* CdPbI₄ (P2/m): DFT (r2SCAN) CBM effective mass 0.59 m_0
* SnKAs₃O₆ (R3): DFT (r2SCAN) CBM effective mass 1.22 m_0
* CrAuGeS₄ (P2/m): DFT (r2SCAN) CBM effective mass 0.97 m_0
* α-TiNBr (Pmmn): r²SCAN+rVV10 CBM effective mass 0.42 m_0
* BiTeI (P3m1): r²SCAN+rVV10 CBM effective mass 0.37 m_0
* (H3O)Ge2HBr2 (R3m): r²SCAN+rVV10 CBM effective mass 0.07 m_0
* MgSbAsO₆ (P312): DFT (r2SCAN) CBM effective mass 0.36 m_0
* GeSiO₃ (R3̄): DFT (r2SCAN) CBM effective mass 1.11 m_0
* Na₃BN₂ (I4/mmm): DFT (r2SCAN) CBM effective mass 0.44 m_0
* LiSbO₃ (R3c): DFT (r2SCAN) CBM effective mass 0.48 m_0
* AgSbSe₂ (C2/c): DFT (r2SCAN) CBM effective mass 0.62 m_0
* Ag2HgI4 (I-4): DFT (r2SCAN) CBM effective mass 0.31 m_0
* CuGeSiP3 (Cc): r²SCAN+rVV10 CBM effective mass 0.35 m_0
* K3OCl (Pm-3m): DFT (r2SCAN) CBM effective mass 0.45 m_0
* NbGaSr₂O₆ (R3̄): r²SCAN+rVV10 CBM effective mass 2.05 m_0
* PdRb₄Br₂ (I4̄2d): r²SCAN+rVV10 CBM effective mass 1.07 m_0
* pyrochlore NbTlO₃: DFT (r2SCAN) CBM effective mass 0.33 m_0
* GaZn₂AgTe₄ (I4̄): r²SCAN+rVV10 CBM effective mass 0.11 m_0
* Sr5Ca3Si4 (Pm): DFT (r2SCAN) CBM effective mass 0.27 m_0
* PbInBr3 (R-3): DFT (r2SCAN) CBM effective mass 1.21 m_0
* WSe₄ (Cm): r²SCAN+D4 CBM effective mass 0.60 m_0
* MnBaSbF (P4/nmm): r²SCAN+rVV10 CBM effective mass 2.04 m_0
* PtO₂ (R3̄m): r²SCAN+rVV10 CBM effective mass 0.96 m_0
* NbInO₃ (R3̄): r²SCAN+rVV10 CBM effective mass 2.12 m_0